r2SCAN0 gives CuAg2VS3Se [Cm] a calculated band gap of 2.60 eV.
mBJ gives BaBiPO6 [P312] a calculated band gap of 2.61 eV.
optPBE-vdW gives BeHg4Te5 [I-4] (+2.4% biaxial strain in the (001) plane, other dimensions held) a calculated band gap of 0.00 eV.
N12 predicts that BaLuAgS2Te [Cmcm] has a calculated band gap of 0.88 eV.
r2SCAN meta-GGA predicts that Zr2CoPtSi2 [C2/m] has a calculated band gap of 0.00 eV.
HSE06+D3 predicts that Ca2PbCl6 [P-31m] has a calculated band gap of 5.10 eV.
HSEsol gives RuNi2Cu3 [Pm] (+1% biaxial strain in the (010) plane) a calculated band gap of 0.00 eV.
rSCAN predicts that Mn3CoSn4 [P4/mmm] has a calculated band gap of 0.00 eV.
r2SCAN+D3(BJ) gives Sn2Ta2SSe7 [P3m1] (+1.6% biaxial strain in the (0001) plane) a calculated band gap of 0.00 eV.
RS-DDH predicts that C22H12S4 [P-1] (at 2 GPa) has a calculated band gap of 2.62 eV.
TM predicts that Pb4HgTe5 [I4/mmm] (+2% biaxial strain in the (001) plane) has a calculated band gap of 0.00 eV.
HSE06 hybrid DFT gives HfNiSi3 [Cmmm] a calculated band gap of 0.00 eV.
HSE06 hybrid DFT predicts that SnTe2 [Pa-3] (+3% biaxial strain in the (111) plane, other dimensions held) (remark: doubtful) has a calculated band gap of 0.39 eV.
HSE06 hybrid DFT gives Mg2ZrTaN4 [Cmmm] a calculated band gap of 0.00 eV.
LDA+SOC predicts that SrPd3Au2 [P6/mmm] has a calculated band gap of 0.00 eV.
HSE06 hybrid DFT predicts that LiZrPd2 [P63/mmc] has a calculated band gap of 0.00 eV.
HISS predicts that BaSrCaLaTe4 [P2/m] has a calculated band gap of 0.00 eV.
HISS predicts that Ca3Ag2Al [P4/mmm] has a calculated band gap of 0.00 eV.
HSE06 hybrid DFT gives θ-Al2O3 [C2/m] a calculated band gap of 6.59 eV. When it is measured, the band gap is 7.4 eV (θ).
DD-r2SCANH gives SrLi2Se2 [C2/c] a calculated band gap of 4.55 eV.
PBEsol+D3 gives C6H18N8O6S2 [P-1] a calculated band gap of 3.01 eV.
HSE06 hybrid DFT gives Au4Ga3Bi3 [P3m1] (+1% biaxial strain in the (0001) plane) a calculated band gap of 0.00 eV.
DD-r2SCANH gives Li4SrAs2 [R-3m] a calculated band gap of 1.79 eV.
r2SCAN meta-GGA gives TiMnV4Mo2 [Pmmn] (-2.4% biaxial strain in the (001) plane) a calculated band gap of 0.00 eV.
HSE06 hybrid DFT gives Cd7STe6 [I-4m2] a calculated band gap of 1.46 eV.
GGA-PBEsol predicts that Y5BSe4 [I4/m] has a calculated band gap of 0.00 eV.
HSE06@PBE gives SnGeBi4Te8 [Cm] (+3% uniaxial strain along [010], other dimensions held) (remark: doubtful: the k-points may have missed a band edge, or a crossing of bands) a calculated band gap of 0.27 eV.
HSE06 hybrid DFT gives FeAg12In3 [P4/mmm] a calculated band gap of 0.00 eV.
GGA-PBEsol predicts that TaAlSi [P21/m] (+0.75% biaxial strain in the (010) plane) has a calculated band gap of 0.00 eV.
HSE06+D3(BJ) gives C11H17NO3 [P1] (+1.5% uniaxial strain along [001]) a calculated band gap of 5.68 eV.
HSE06 hybrid DFT predicts that Hf3Sn [Pm-3n] (on the lattice of Ta3Sn) has a calculated band gap of 0.00 eV.
AM05 gives La2Pd2Tl [P4/mbm] a calculated band gap of 0.00 eV.